Computed values

Crystal, Case, Theory, Remark, Electronic energy of the first intermediate (adduct) relative to the separated reactants [kJ/mol], "Electronic energy of transition state 2, where the silicon–oxygen bond forms, relative to infinitely separated reactants [kJ/mol]", Electronic energy of the adduct intermediate IM2 with respect to the separated reactants [kJ/mol], "Electronic energy of the third transition state relative to the separated reactants (Sn-O forms, Si-Sn breaks, O-O breaks and H transfer) [kJ/mol]"
oxidation of the Si–Sn bond in the SiGeSn cluster model SiF3-SnH3 by H2O2 in aqueous solution, multistep oxidation in 1 M etchant with 3 extra explicit solvent waters, ωB97M-V/SMD//B3LYP-D4, this method missed its lab check, -26.4, -0.7, -7.1, 4.2